Simulation summary

Task: estimate the DFT-r2SCAN result for an In_Si center in BaSr2MgSi2O8 [No. 164] (1 in 6).
Answer: total magnetization of the cell 1 μ_B and largest local spin magnetic moment μ_spin 0.520 μ_B

Task: estimate the MACE-MPA-0 (machine-learned potential) result for Ge substituting for O in Ag3NO3Se [R3c] (1 in 12).
Answer: substitution energy 1.27 eV

Task: estimate the DFT-r2SCAN result for a Bi_S center in chalcopyrite silver aluminum sulfide (1 in 16).
Answer: lattice constant a 5.774 angstrom, length of lattice vector c 10.47 angstrom, doped-site bond distance d_avg, averaged over the 4 nearest neighbours 2.746 angstrom and lattice volume change on a per-atom basis 2.763 %

Q: What does PET-MAD-S 1.6 (machine-learned potential) give for Zn6InGa8 [No. 148]?
A: The enthalpy of formation is 0.08 eV atom⁻¹.

Q: What does DFT-PBEsol give for the RhNiCu2(100) surface [No. 119] (5.5 Å film)?
A: The calculated bandgap energy is 0.00 eV.

Task: estimate the DFT-PBEsol result for a neutral Pt-on-P antisite in Sc6PtP2Se3 [P-1] (36-atom cell).
Answer: electronic density of states near the Fermi level (within about 0.4 eV) 0.500 states/eV per atom

Task: estimate the DFT-PBEsol result for an Ir_Rh center in Hf3Rh2Co [No. 123] (12.5% Ir) (remark: doubtful).
Answer: total magnetization of the cell 1.886 μ_B

Task: estimate the DFT-PBEsol result for Co2PtNi3 [No. 166].
Answer: enthalpy of formation -0.03 eV atom⁻¹

Task: estimate the SevenNet-l3i5+D3(BJ) (machine-learned potential) result for ScBi4SbTe9 [No. 8].
Answer: enthalpy of formation -0.38 eV atom⁻¹

Q: What does r2SCAN+SOC give for the ScAuCuGa(110) surface [No. 216] (11.2 Å film)?
A: The calculated bandgap energy is 0.00 eV.

Q: What does DFT-r2SCAN give for a V_Zn (q = 0) center (site 3 of 4) in MgHgZn4S6 [No. 156] (36-atom cell)?
A: The average displacement of first-nearest-neighbor atoms away from the defect site is 0.011 angstrom and the max. displacement of host atoms is 0.106 angstrom.

Q: What does PBEsol+DMFT give for infinite-layer barium cuprate?
A: The largest lasting magnetic moment of any d shell in the paramagnetic regime is 0.098 μ_B, the maximum short-time (τ = 0) d-shell moment is 0.674 μ_B and the quasi-particle mass in units of the bare band mass is 1.224.

Task: estimate the MACE-MPA-0+D3(BJ) (machine-learned potential) result for a Hg_In center in InGaAl4Sb6 [No. 6] (1 in 4).
Answer: substitution energy 0.56 eV

Task: estimate the HSE12 result for the Ti2Ru4PtAl3(11-20) surface [No. 160] (6.4 Å film).
Answer: workfunction 4.56 eV

Q: What does PET-MAD-S 1.6 (machine-learned potential) give for ordered Hf0.375Zr0.625N [No. 156]?
A: The Hill shear modulus is 170.9 GPa, the Young's modulus (Voigt–Reuss–Hill average) is 411.0 GPa, the elastic tensor component C11 is 468.7 GPa, the elastic tensor component C12 is 95.73 GPa, the elastic tensor component C13 is 106.0 GPa and the elastic tensor component C33 is 519.3 GPa.

Q: What does DFT-PBEsol give for a Hg_Ga center (4-fold site) in Ca2AgGa3Al4 [No. 21] (1 in 9) (remark: doubtful: it relaxed to a cell whose proportions differ from the given one's by over 8%)?
A: The electronic density of states near the Fermi level (within about 0.4 eV) is 0.304 states/eV per atom.

Q: What does DFT (LDA) give for a two-dimensional structure of FeC6Sn2N6 [No. 147] (2 layers)?
A: The conduction-band effective mass is 2.37 m_e.

Task: estimate the DFT-r2SCAN result for MnNi5Zn6 [No. 71].
Answer: electronic density of states near the Fermi level (within about 0.4 eV) 0.381 states/eV per atom, DOS spin polarization near EF -12.76 %, Hill shear modulus 60.03 GPa, Young's modulus (Voigt–Reuss–Hill average) 159.2 GPa, largest local spin magnetic moment μ_spin 3.760 μ_B and Hill-averaged Poisson ratio 0.326

Q: What does DFT-r2SCAN give for Cu2SiSSe2 [No. 36]?
A: The hole conductivity effective mass (directional harmonic mean) is 0.677 m_e.

Q: What does DFT-HSE06 give for a Hf_Te (q = 0) center in a sheet of Hf2SiAsTe2 (54-atom cell) (remark: doubtful)?
A: The workfunction is 4.12 eV.

Q: What does PET-MAD-S 1.6+D3(BJ) (machine-learned potential) give for a two-dimensional structure of Mo2SSeTe2 [No. 8] (3 layers)?
A: The energy of cleavage is 0.50 J/m^2.

Task: estimate the r2SCAN+rVV10 result for Sc3Pt2Ag3 [No. 189].
Answer: electronic density of states near the Fermi level (within about 0.4 eV) 0.562 states/eV per atom

Q: What does DFT-r2SCAN give for the (10-10) surface of Rh7Pt2 [P-31m] (8.1 Å film)?
A: The mean nearest-neighbour distance is 2.598 angstrom, the z_max − z_min of the slab's atomic positions is 6.656 angstrom and the shortest nearest-neighbor distance is 2.549 angstrom.

Task: estimate the DFT-PBEsol result for Sr4CaCdP2Bi2 [No. 123].
Answer: enthalpy of formation -0.82 eV atom⁻¹